Calculated properties

LDA gives HfTiSe2Te2 in P3m1 a formation energy of -0.99 eV/atom.